First-principles data

compound & symmetry & functional & result \\
\hline
Pd$_{6}$MnMg & I4mm, No. 107 & r2SCAN & local magnetic moment on Mn 4.20 μB \\
NpGd$_{6}$O$_{12}$ & R-3, No. 148 & r²SCAN+U & local magnetic moment on Np 1.07 μB \\
GaAuCr$_{4}$C$_{2}$ & P-6m2, No. 187 & r2SCAN & local magnetic moment on Au 0.08 μB; local magnetic moment on Ga 0.09 μB \\
K4Pa3PuTe8 & R-3m & r²SCAN+rVV10 & local magnetic moment on Pa 1.45 μB; local magnetic moment on Pu 5.27 μB \\
AmHgCsSe$_{3}$ & Cmcm, No. 63 & r²SCAN+rVV10 & local magnetic moment on Am 6.04 μB \\
V$_{2}$AgF$_{12}$ & P-1, No. 2 & r²SCAN+rVV10 & local magnetic moment on Ag 0.59 μB \\
Mn3ZnGa2 & P4/mmm & r2SCAN & local magnetic moment on Zn -0.11 μB \\
Ti5VPd4 & P4/mmm & r2SCAN & local magnetic moment on V 0.08 μB \\
RbPb$_2$CeBr$_8$ & P2/m, #10 & r²SCAN+U & local magnetic moment on Ce 1.01 μB \\
Sn$_{3}$MnBa$_{4}$O$_{12}$ & Im-3m, No. 229 & r²SCAN+U & local magnetic moment on Mn 2.73 μB \\
Al$_{3}$MnZn$_{2}$S$_{8}$ & R-3m, No. 166 & r2SCAN & local magnetic moment on Mn 3.77 μB \\
MnRb$_{2}$S$_{3}$ & Cmce, No. 64 & r²SCAN+rVV10 & local magnetic moment on Mn 2.74 μB \\
OsPtRbO$_{6}$ & Imma, No. 74 & r2SCAN & local magnetic moment on Pt 0.12 μB \\
Cr$_{4}$MnMgSe$_{8}$ & F-43m, No. 216 & r2SCAN & local magnetic moment on Mn 4.24 μB; local magnetic moment on Cr 3.00 μB \\
MnCr3(PO4)4 & Pm & r²SCAN+U & local magnetic moment on Mn 3.29 μB \\
ScCuKCl$_{6}$ & C2, No. 5 & r²SCAN+rVV10 & local magnetic moment on Cu 0.59 μB \\
LiV(HPO4)2 & P21212 & r²SCAN+U & local magnetic moment on V 1.56 μB \\
Ni$_{14}$Y$_{3}$Ca & R3m, No. 160 & r2SCAN & local magnetic moment on Ca -0.04 μB \\
Pt$_{6}$PdCo$_{2}$ & C2/m, No. 12 & r2SCAN & local magnetic moment on Co 2.29 μB; local magnetic moment on Pd 0.31 μB \\
GaFe$_{5}$Ge$_{2}$ & I4/mmm, No. 139 & r2SCAN & local magnetic moment on Ga -0.06 μB; local magnetic moment on Ge -0.06 μB \\
Pt$_{2}$Co$_{3}$Nb$_{2}$ & C2/m, No. 12 & r2SCAN & local magnetic moment on Nb -0.24 μB \\
CrTiP & P-62m, No. 189 & r2SCAN & local magnetic moment on Ti -0.17 μB; local magnetic moment on Cr 0.46 μB \\
HfBiSr$_{2}$O$_{6}$ & P2$_{1}$/c, No. 14 & r2SCAN & local magnetic moment on Bi 0.04 μB \\
Pd$_{6}$Ni$_{2}$V & C2/m, No. 12 & r2SCAN & local magnetic moment on V -1.35 μB; local magnetic moment on Ni 0.84 μB \\
MnHfSb$_{2}$ & P-3m1, No. 164 & r2SCAN & local magnetic moment on Hf 0.11 μB; local magnetic moment on Mn 4.07 μB; local magnetic moment on Sb -0.05 μB \\
Ag$_{2}$BaF$_{6}$ & P-31m, No. 162 & r2SCAN & local magnetic moment on Ag 0.58 μB; local magnetic moment on F 0.14 μB \\
Ni2PdPt8 & C2/m & r2SCAN & local magnetic moment on Ni 1.13 μB; local magnetic moment on Pd 0.18 μB \\
CdV$_{2}$O$_{10}$P$_{2}$ & Fdd2, No. 43 & r²SCAN+U & local magnetic moment on V 0.74 μB \\
AgLa$_{4}$ & I4/mmm, No. 139 & r2SCAN & local magnetic moment on Ag -0.04 μB \\
Pu$_{2}$NiSrN$_{4}$ & Cmcm, No. 63 & r2SCAN & local magnetic moment on Ni -0.97 μB; local magnetic moment on Pu 3.45 μB \\
NiCo$_{5}$Sc$_{6}$ & Cmmm, No. 65 & r2SCAN & local magnetic moment on Ni 0.45 μB \\
C$_{12}$H$_{10}$CuN$_{4}$O$_{11}$ & P-1, No. 2 & r²SCAN+rVV10 & local magnetic moment on Cu 0.67 μB \\